Computed values

dangling bond of Si3≡Si• type near the Si(001)/SiO2 interface (model 3), 0.9 angstroms inside the silicon from interface 2 by DFT-HSE06 (remark: one site in one model; this method failed its lab check) => E − Ev of Si for the vertical 0 → -1 transition 1.16 eV, lattice relaxation energy following the vertical 0 → -1 transition 0.22 eV, E − Ev of Si for the vertical -1 → 0 transition 0.62 eV, lattice relaxation energy following the vertical -1 → 0 transition 0.32 eV, mass-weighted displacement ΔQ between charge states 0 and -1 2.3 amu^½ Å